| crystal | system | theory | remark | polarization induced by 1 MV/cm (normal to the film, in the softer sense) [μC/cm²] | energy density stored at 1 MV/cm (normal to the film, in the softer sense) [J/cm³] |
|---|---|---|---|---|---|
| perovskite phase of PbTiO3 | (110) film at 0% biaxial strain, space group P1, pseudocubic axes a ≤ b, single domain at 0 K and fixed strain | PBEsol | the same calculation in r2SCAN+rVV10 missed its lab check; the cell is polar, so this may be a frozen ferroelectric's response; r2SCAN+rVV10 missed a lab check of how strain shifts anatase's soft mode | 8.92 | 4.63 |